polar orthorhombic hafnium oxide (Pca21, No. 29), vacancy on the Hf sublattice, charge -3, spin 1/2, about C1 symmetry, nucleus: Hf with 7 O at 2.00 to 2.31 Å, 4.15 Å from the atom with the most spin
functional: PBEsol on HSE06 geometries
remark: this charge is never the stable one; the electron may be partly the host's own; the isotropic part lacks core polarization
isotropic ¹⁷⁷Hf hyperfine coupling a: 16.3 MHz
axial ¹⁷⁷Hf hyperfine coupling b (A∥ = a + 2b): 4.31 MHz